Simulation summary

Q: What does AM05 give for BaTiSi3O9 [P-6c2]?
A: The elastic constant C33 is 211 GPa, the elastic constant C44 is 55.9 GPa and the elastic constant C66 is 59.2 GPa.